Calculated properties

## SnCoF6 (I4/m), spins alternating (110) planes
GGA-PBEsol results
remark: doubtful: the cells may differ in a second way, such as a distortion that only some of them made, so their differences needn't come from the stated change
energy difference ΔE relative to the calculation started from ferromagnetic (FM) order: -119.7 meV per Co atom